Calculated properties

At the DFT-PBEsol level, the Cu-decorated Σ5 (310)[001] symmetric tilt grain boundary in bcc Mo (number of solute atoms per unit GB area = 1.27 nm⁻²) (remark: the same calculation in r2SCAN missed its lab check) shows a minimum segregation energy over all sites, relative to the most stable bulk Mo site (negative if bound) of -0.49 eV.